Hg₂Rb₃KO₄ [#38] by DFT-PBE => volume per atom 25 A^3/atom